Nb3VBe4B4 (#187) by r2SCAN => magnetic moment 0.0 μB/atom
La6Gd2O11 (#164) by r2SCAN => magnetic moment 0.0 μB/atom
LuAl3O6 (Cmcm) by r2SCAN => magnetic moment 0.0 μB/atom
VSiO3 (#63) by r2SCAN+U => magnetic moment 0.0 μB/atom
Co3Si4O10F2 (#2) by r2SCAN+U+rVV10 (remark: the magnetic order is undecided) => magnetic moment 0.5 μB/atom
TcCo2B (#63) by r2SCAN => magnetic moment 0.9 μB/atom
La2NI3 (#2) by vdW-DF-cx => magnetic moment 0.0 μB/atom
Cu3InO6 (#148) by r2SCAN => magnetic moment 0.0 μB/atom
Mg2HgO3 (P63/mmc) by r2SCAN+rVV10 => magnetic moment 0.0 μB/atom
Ti15FeC15N (#166) by r2SCAN => magnetic moment 0.0 μB/atom
NaNbO3 (sodium niobate) (#227) by r2SCAN => magnetic moment 0.0 μB/atom
K2NiC25N(PF6)F4 (P1) by r2SCAN+rVV10 (remark: the magnetic order is undecided) => magnetic moment 0.1 μB/atom